We ran LC-ωPBE-D3(BJ)/SMD//B3LYP-D4 on the aqueous cleavage of the B-N bond of B(OH)2-NHBH2 (a cluster model of boron nitride) by acid hydrolysis with H3O⁺ (3 further explicit waters, etchant at 1 mol/L, an alternative to the lowest path found, associative path) (remark: this method missed its lab check; probably too high, as the hydronium must stay beside the bond) and found that its Gibbs free energy barrier at 25 °C (largest rise from the reactants or any preceding minimum) is 105.1 kJ/mol.
When the gas-phase silylation ZrF4 + Si2H6 → Zr(SiH3)F3 + SiH3F is calculated with ωB97X-D3(BJ), the length of the newly formed Zr–Si bond in the first product is 2.72 Å, the Mayer bond order of the new Zr-Si bond in the first product is 0.92, the Zr Hirshfeld charge (first product) is 0.88 e, the interatomic distance R(Si-F) of the newly created bond in the second product is 1.61 Å, the Mayer bond order of the new Si-F bond in the second product is 1.06 and the Hirshfeld partial charge q(Si) in the second product is 0.43 e.
We ran HSE06 on ScAu2 (I4/mmm) (r2SCAN structure) and found that its specific Sharvin conductance, (001) plane is 0.371 ×10¹⁵ S/m², its specific Sharvin conductance, (100) plane is 0.436 ×10¹⁵ S/m², its specific Sharvin conductance, (110) plane is 0.488 ×10¹⁵ S/m², its specific Sharvin conductance, (101) plane is 0.445 ×10¹⁵ S/m² and its specific Sharvin conductance, (111) plane is 0.477 ×10¹⁵ S/m².
We ran r2SCAN on a substrate-free layer, 0.24 nm thick, parallel to the (111) plane of Al₃Sc (Pm3̄m) (1-atomic-layer slab, [12̄1] transport direction, 300 K) (remark: not checked against measurements) and found that its ballistic electrical conductance per unit width with a rigid -0.2 eV shift of the Fermi level is 3.54 G₀/nm, its ballistic electrical conductance per unit width with a rigid -0.1 eV shift of the Fermi level is 2.99 G₀/nm, its ballistic electrical conductance per unit width with a rigid +0.1 eV shift of the Fermi level is 1.68 G₀/nm and its ballistic electrical conductance per unit width with a rigid +0.2 eV shift of the Fermi level is 1.55 G₀/nm.
When the surface reaction Al(C₂H₅)₂* + Ti(CH₃)Cl₃* → Al(C₂H₅)₂Cl* + Ti(CH₃)Cl₂* on the Al-terminated γ-TiAl(110) surface is calculated with harmonic transition-state theory on RPBE//rev-vdW-DF2 (remark: may include the slab's own magnetism; a reactant or product has no intact minimum), the log10 k_b (s⁻¹ per site, unit coverages) at 300 °C is 7.4.
When an O atom (neighbours Ga at 1.91 Å (which has 5 O), Ga at 1.92 Å (5 O), In at 2.13 Å (5 O); H at 2.28 Å; 2.28 Å from the defect) at interstitial H (charge -1; as H on metal; nearest metals In at 1.7 Å, Ga at 2.3 Å, In at 3.0 Å, Ga at 3.2 Å and Ga at 3.2 Å) in amorphous In-Ga oxide (In:Ga = 3:1) is calculated with HSE06 ΔSCF on r2SCAN geometries (remark: not checked against measurements; a learned potential made the glass; the structure isn't a minimum in HSE06; usually not the lowest form at this charge; includes a lasting rearrangement of the glass; without the cell's charged background, about 0.2 eV higher per unit of positive charge), the ΔE_B(O 1s) with respect to the pristine-film O average is 0.32 eV.
We ran r2SCAN+rVV10 on the reaction Si-O + HF → Si-F + H-O of one molecule with one Si-O bond in B/P co-doped amorphous silica (3 B and 2 P per 14 Si, Si₂₈B₆P₄O₇₅ supercell) (for one representative 1.61 Å Si–O bond, attacked Si coordinated by 4 O, leaving O by 2 Si, Si–O–Si angle 150°) (remark: not checked against measurements; the glass is a bond-switching model) and found that its pre-reactive complex energy relative to the separated reactants (free molecule and empty glass) is -0.45 eV.
We ran rev-vdW-DF2 on r2SCAN+rVV10 geometries on one Au atom on free-standing monolayer 1H-MoTe2 with two Te vacancies, one in each face and as close as they can be (remark: not checked against measurements; leaving the opening costs more) and found that its penetration barrier through the sheet from the landing site is 0.76 eV and its energy barrier for passing through the monolayer from its lowest-energy site is 0.72 eV.
When the Si primary knock-on atom (PKA) in SiC (P6₃mc) (4H polytype, PKA on one of the inequivalent sites with 4 C nearest neighbors, 192-atom supercell at 0 K, recoil along [0.71 0.07 -0.78 1], 22° from the direction to a bonded neighbor, impact parameter 0.7 Å with the C atom 1.8 Å ahead, single trajectory at a PKA energy of 67.5 eV) is calculated with RPBE on r2SCAN geometries (remark: not checked against measurements; run without spin, though a magnetic state lies lower), the E_stored (relaxed defect configuration) is 23.68 eV.
We ran optB88-vdW//rev-vdW-DF2 on SiFI on Si-terminated Mo₃Si(110) (remark: the same calculation in rev-vdW-DF2 missed its lab check) and found that its formation energy relative to HF(g), SiH₄(g), HI(g) and H₂(g) is -3.07 eV.
We ran r2SCAN+rVV10 on the band of the rock of GeH3 bonded to Ge (mixed with the rock of GeH3 bonded to Si; 2 modes per cell) at the reacting site after the step Ge2H6(g) → GeH3* + GeH3* (at neighbouring atoms of two dimers in one row (bare Si and bare Ge)) on otherwise H-terminated Si(001)-2×1 (simulation cell of 2.4 nm²) (remark: the product may have lower forms) and found that its assigned motion's contribution to the vibrational band is 70 %.
When gaseous VOF2 (name: difluorooxovanadium) is calculated with ωB97M-V//ωB97X-D3(BJ) (remark: not checked against measurements; unsure, as CCSD(T) disagrees), the vertical ionization energy is 10.92 eV.
We ran PBEsol on Ru_4 cluster on the bare WC(0001) surface with W as the outermost layer (adsorbed without reacting with the surface) (remark: the same calculation in r2SCAN+rVV10 missed its lab check; a larger cell may hold a lower, longer shape) and found that its energy of the heaped or upright form less the flat-lying form is 2.67 eV.
When LuNi (Pnma) (crystal structure from r²SCAN, cell edges b, c, a in order of increasing length) is calculated with HSE06, the specific Sharvin conductance, (001) plane is 0.394 ×10¹⁵ S/m², the specific Sharvin conductance, (100) plane is 0.566 ×10¹⁵ S/m², the specific Sharvin conductance, (010) plane is 0.649 ×10¹⁵ S/m², the specific Sharvin conductance, (110) plane is 0.669 ×10¹⁵ S/m², the specific Sharvin conductance, (101) plane is 0.468 ×10¹⁵ S/m² and the specific Sharvin conductance, (011) plane is 0.567 ×10¹⁵ S/m².
We ran PBE0-D3(BJ)/SMD//B3LYP-D4 with no outer waters and a literature proton hydration energy on the aqueous equilibrium H2P2O7²⁻ ⇌ HP2O7³⁻ + H⁺ (ligand, in any protonation state: pyrophosphate) (remark: the same calculation in ωB97M-V/SMD missed its lab check; the method's mean absolute error on like measurements is 3.8 log units) and found that its acid dissociation exponent at 25 °C is 12.8.
We ran r2SCAN+rVV10 on Ruddlesden-Popper Ca2ZrO4 (stress-free, space group Pbca) (remark: not checked against measurements) and found that its average Ca bond length is 2.352 Å, its shortest Ca–X bond (X = any bonded atom) is 2.244 Å, its effective coordination number (ECN) of calcium is 5.2, its largest deviation of Ca from its ideal lattice site is 0.37 Å, its average Zr bond length is 2.104 Å and its shortest Zr–X bond (X = any bonded atom) is 2.084 Å.